Simulation summary

La2TaN3O (space group Immm), (100) surface, 4.0 Å film
functional: HISS
calculated electronic band gap: 2.59 eV

Y2Sc3GaN6 (space group C2/m), (100) surface, 6.9 Å film
functional: HISS
calculated electronic band gap: 2.36 eV

RuPtZnAl (space group F-43m)
functional: rev-vdW-DF2
calculated electronic band gap: 0.00 eV

C1 Cr2 La2 Si2 (100) (space group #139), 7.9 Å film
functional: HSE06
calculated electronic band gap: 0.00 eV

Co1 Ni3 Pt3 (space group #44)
functional: HSE06
calculated electronic band gap: 0.00 eV

Ba1 H3 N3 Sr5 (space group #157)
functional: PBEsol
calculated electronic band gap: 1.87 eV

Mn3Co4Ga (space group I4/mmm), (100) surface, 7.9 Å film
functional: HSE06
calculated electronic band gap: 0.00 eV

Ca2 Ga2 Sr1 (101) (space group #127), 7.7 Å film
functional: v2-sregTM
calculated electronic band gap: 0.00 eV

ordered Sr0.2Ca0.8S (110) (space group #12), 11.4 Å film
functional: HSE06
calculated electronic band gap: 2.91 eV

ordered Mg0.4Cd0.6S (100) (space group #119), 6.1 Å film
functional: HSE12s
calculated electronic band gap: 3.10 eV

S4 Sn1 Ti1 (110) (space group #74), 7.5 Å film
functional: HSE06
calculated electronic band gap: 1.44 eV

PaO2 (space group Fm-3m), (311) surface, 8.1 Å film
functional: HSE06
calculated electronic band gap: 0.00 eV